First-principles data

| crystal | symmetry | method | result | experiment |
|---|---|---|---|---|
| vanadium diboride (VB2) | C2/m | r2SCAN | mass per unit volume 5.08 g/cm³; energy relative to competing phases 71 meV atom⁻¹; cohesive energy (E_coh) 6.39 eV/atom; DOS at EF 0.39 per eV per atom | VB2 (AlB2 type, P6/mmm): density = 5.1 g/cm³ (X-ray density); VB2 (P6/mmm): cohesive energy = 438.2 kcal/mol (derived from the formation enthalpy) |
| Cs3Zn2InBi3 | Pmmn | r²SCAN+rVV10 | mass per unit volume 6.34 g/cm³; energy relative to competing phases 34 meV atom⁻¹; cohesive energy (E_coh) 2.15 eV/atom; DOS at EF 0.13 per eV per atom | - |
| TbBi2O4Cl | P4/mmm | HSE06 | mass per unit volume 8.36 g/cm³; energy relative to competing phases -77 meV atom⁻¹ | - |
| copper zinc silicon selenide (Cu2ZnSiSe4) | P-42m | r2SCAN | mass per unit volume 5.28 g/cm³; energy relative to competing phases 22 meV atom⁻¹; cohesive energy (E_coh) 3.48 eV/atom | Cu2ZnSiSe4 (Pmn21): density = 5.25 g/cm³ |
| AgHg | P4/nmm | PBEsol | mass per unit volume 13.41 g/cm³; energy relative to competing phases 30 meV atom⁻¹; DOS at EF 0.26 per eV per atom | - |
| MnIn(PO4)2 | C2/m | r²SCAN+U | mass per unit volume 4.34 g/cm³; energy relative to competing phases 7 meV atom⁻¹ | - |
| CsNa2SrPd6B2 | P6/mmm | r2SCAN | mass per unit volume 6.72 g/cm³; energy relative to competing phases 38 meV atom⁻¹; cohesive energy (E_coh) 3.81 eV/atom; DOS at EF 0.22 per eV per atom | - |
| TiCoPo | F-43m | r2SCAN | mass per unit volume 9.33 g/cm³; energy relative to competing phases 406 meV atom⁻¹; cohesive energy (E_coh) 3.87 eV/atom; DOS at EF 0.34 per eV per atom | - |
| AgMgBeAlTe4 | I-4 | r²SCAN+rVV10 | mass per unit volume 4.90 g/cm³; energy relative to competing phases 16 meV atom⁻¹; cohesive energy (E_coh) 3.38 eV/atom | - |
| NbNiAl | F-43m | r2SCAN | mass per unit volume 6.25 g/cm³; cohesive energy (E_coh) 5.30 eV/atom | - |
| MnSbO4 | Cmmm | r²SCAN+U | mass per unit volume 5.85 g/cm³; energy relative to competing phases -22 meV atom⁻¹ | - |
| SrHf8C2N8 | P21/m | r2SCAN | mass per unit volume 10.72 g/cm³; energy relative to competing phases 3 meV atom⁻¹; cohesive energy (E_coh) 7.35 eV/atom; DOS at EF 0.09 per eV per atom | - |
| LiMnPd14S16 | P1 | r2SCAN | mass per unit volume 6.11 g/cm³; energy relative to competing phases 31 meV atom⁻¹; cohesive energy (E_coh) 3.94 eV/atom | - |
| Cu3ScO6 | C2/m | r²SCAN+U+rVV10 | mass per unit volume 5.03 g/cm³; energy relative to competing phases 236 meV atom⁻¹ | - |
| chrome carbide (Cr3C2) | Fddd | r2SCAN | mass per unit volume 6.10 g/cm³; energy relative to competing phases 69 meV atom⁻¹; cohesive energy (E_coh) 5.07 eV/atom; DOS at EF 0.45 per eV per atom | Cr3C2 (Pnma): density = 6.68 g/cm³ (288 to 298 K); Cr3C2 (orthorhombic, Pnma): cohesive energy = 5.67 eV per atom (atomization energy from thermochemical data at 298 K) |
| CuIr2O6 | Cmmm | r2SCAN | mass per unit volume 9.67 g/cm³; energy relative to competing phases 30 meV atom⁻¹; cohesive energy (E_coh) 4.72 eV/atom; DOS at EF 0.37 per eV per atom | - |
| MgHgIn4Se8 | R3m | r²SCAN+rVV10 | mass per unit volume 6.00 g/cm³; energy relative to competing phases 14 meV atom⁻¹; cohesive energy (E_coh) 3.22 eV/atom | - |
| L12 ZrPt3 | Pm-3m | r2SCAN | mass per unit volume 17.27 g/cm³; energy relative to competing phases 14 meV atom⁻¹; cohesive energy (E_coh) 6.79 eV/atom; DOS at EF 0.11 per eV per atom | - |
| Li3Cd2Zn2NbS8 | P-4 | r2SCAN | mass per unit volume 3.41 g/cm³; energy relative to competing phases 58 meV atom⁻¹; cohesive energy (E_coh) 3.56 eV/atom | - |
| cubic aluminum trifluoride | - | r2SCAN | mass per unit volume 3.00 g/cm³; energy relative to competing phases 10 meV atom⁻¹; cohesive energy (E_coh) 5.41 eV/atom | AlF3 (R-3c): cohesive energy = 2067.5 kJ/mol (298.15 K, enthalpy of atomisation at 298 K); AlF3 (trigonal, R-3c): density = 3.1 g/cm³ |
| W3TcSi8 | P4/mmm | r2SCAN | mass per unit volume 9.10 g/cm³; energy relative to competing phases 29 meV atom⁻¹; cohesive energy (E_coh) 5.96 eV/atom; DOS at EF 0.15 per eV per atom | - |
| Sr4CaO5 | R-3m | r2SCAN | mass per unit volume 4.75 g/cm³; cohesive energy (E_coh) 5.34 eV/atom | - |
| RbKLi2Mn4As4 | P4/nmm | r2SCAN | mass per unit volume 4.15 g/cm³; energy relative to competing phases 4 meV atom⁻¹; cohesive energy (E_coh) 3.12 eV/atom | - |
| LaRuOsSi2 | Cmme | r2SCAN | mass per unit volume 9.01 g/cm³; energy relative to competing phases -2 meV atom⁻¹; cohesive energy (E_coh) 6.39 eV/atom; DOS at EF 0.39 per eV per atom | - |
| U3Ir3Sb4 | I-43d | r2SCAN | mass per unit volume 13.00 g/cm³; energy relative to competing phases -34 meV atom⁻¹; cohesive energy (E_coh) 5.47 eV/atom; DOS at EF 0.85 per eV per atom | - |
| HfNi5Pt5ZnAl8 | I-4 | r2SCAN | mass per unit volume 10.57 g/cm³; energy relative to competing phases 76 meV atom⁻¹; cohesive energy (E_coh) 5.21 eV/atom; DOS at EF 0.39 per eV per atom | - |
| Zr2Bi2N | P-3m1 | r2SCAN | mass per unit volume 9.06 g/cm³; energy relative to competing phases 70 meV atom⁻¹; cohesive energy (E_coh) 5.07 eV/atom; DOS at EF 0.49 per eV per atom | - |
| yttrium(III) oxide (Y2O3) | R-3c | PBEsol | mass per unit volume 5.25 g/cm³; energy relative to competing phases 51 meV atom⁻¹ | Y2O3 (cubic, Ia-3): density = 5.03 g/cm³ (theoretical density) |
| Na3ScIn2S6 | C2/m | r2SCAN | mass per unit volume 3.57 g/cm³; energy relative to competing phases 19 meV atom⁻¹; cohesive energy (E_coh) 3.87 eV/atom | - |
| BaAlSi | P-6m2 | r2SCAN | mass per unit volume 3.82 g/cm³; energy relative to competing phases -30 meV atom⁻¹; cohesive energy (E_coh) 3.90 eV/atom; DOS at EF 0.46 per eV per atom | - |
| TeO2 | Ia-3 | r2SCAN | mass per unit volume 5.52 g/cm³; cohesive energy (E_coh) 3.64 eV/atom | TeO2 (P41212): cohesive energy = 241.8 kcal/mol, or 3.495 eV per atom; TeO2 (paratellurite, P41212): density = 5.9 g/cm³ (single crystal, 293 K) |
| scandium sesquisulfide (Sc2S3) | Fddd | r2SCAN | mass per unit volume 2.89 g/cm³; energy relative to competing phases -126 meV atom⁻¹; cohesive energy (E_coh) 5.58 eV/atom | density = 2.91 g/cm³ (orthorhombic, 298 K), cohesive energy = 5.71 eV per atom (heats of formation) |